First-principles data

At the HSE06 level, a random solid solution of InLaO3 (#206) (remark: The cell didn't keep the structure that is given, since its atoms moved up to 0.9 Å from their sites, so its values are those of a distorted form) shows a calculated energy band gap of 3.4 eV.
According to r2SCAN, ordered Hg0.5Zn0.5S (#8) has a calculated energy band gap of 0.9 eV.
At the HSE06 level, a random solid solution of Ba0.754Sr0.246O (#225) shows a calculated energy band gap of 3.6 eV.
According to HSE06, a random solid solution of ZrS1.872O0.128 (#164) has a calculated energy band gap of 1.8 eV.
According to HSE06, a random solid solution of BaSi0.875Ge0.125O3 (#19) has a calculated energy band gap of 6.2 eV.
According to r2SCAN, YTi2O5 (Pmmn) has a calculated energy band gap of 0.2 eV.
According to HSE06, a random solid solution of As0.2Sb1.8Te3 (#166) has a calculated energy band gap of 0.4 eV.
According to HSE06, a random solid solution of Zn0.625Cd0.375Te (#186) has a calculated energy band gap of 2.0 eV.
At the HSE06 level, a random solid solution of In0.369Al0.631P (#216) shows a calculated energy band gap of 2.3 eV.
At the HSE06 level, a random alloy of SiGeON2 (Cmc21) shows a calculated energy band gap of 5.4 eV.
According to HSE06, a random solid solution of Hf0.5Zr0.5O2 (#61) has a calculated energy band gap of 5.6 eV.
At the r2SCAN+rVV10 level, BiBrCl4 (C2/c) shows a calculated energy band gap of 2.7 eV.
According to HSE06, a random alloy of CuGa0.875B0.125Se2 (I-42d) has a calculated energy band gap of 1.5 eV.
At the HSE06 level, a random solid solution of CaLuAlO4 (#62) shows a calculated energy band gap of 5.7 eV.
According to r2SCAN+rVV10, UTlTe2Br (#11) has a calculated energy band gap of 0.1 eV.
At the HSE06 level, a random alloy of LuV0.25P0.75O4 (I41/amd) shows a calculated energy band gap of 5.0 eV.